| formula | symmetry | case | functional | remark | result |
|---|---|---|---|---|---|
| Li5NBr2 | Immm | Te substituting for Br, 1 in 8 | B1WC | - | theoretical largest spacing between adjacent energy levels near the Fermi level 2.229 eV; theoretical gap between the highest occupied and lowest unoccupied levels 0.566 eV; total magnetization of the cell 1 μ_B; maximum atom-resolved spin moment 0.232 μ_B |
| Hf-Au-Cu-Al compound Hf3Au2CuAl3 | P-62m | (10-10) slab, 17.5 Å film | r2SCAN+SOC | - | workfunction 4.11 eV |
| manganese cobalt silicide Mn2CoSi | Pmmm | - | r2SCAN meta-GGA | doubtful | a-axis lattice constant 2.885 Å; unit cell dimension b 3.907 Å; unit-cell parameter c 3.982 Å |
| rubidium lutetium fluoride Rb3LuF6 | C2/m | (010) slab, 6.6 Å film | PET-MAD-S 1.6 (machine-learned potential) | - | surface energy γ 0.30 J m⁻² |
| lanthanum gallium silicide La2GaSi3 | Fmmm | point defect K(La) (next to 4 Ga and 8 Si), 12.5% K | r2SCAN meta-GGA | - | a-axis lattice constant 8.285 Å; unit cell dimension b 9.029 Å; unit-cell parameter c 14.29 Å; avg. dopant–NN distance (12 neighbors) 3.315 Å; relative change in volume per atom 0.785 % |
| 2H-CuYO2 (11-20) | - | 7.0 Å film | DFT-LDA | - | CBM depth below vacuum 2.38 eV |
| GaTi2C MAX phase | P63/mmc | point defect Tl(Ga), 1 in 8 | MS-PBEl | doubtful: it includes the strain energy of another functional's geometry | energy of substitution 0.75 eV |
| Sr2GeO4 (strontium orthogermanate) | P21/c | point defect Pd(Ge), 1 in 4 | HSE06 hybrid DFT | - | theoretical gap between the highest occupied and lowest unoccupied levels 1.861 eV |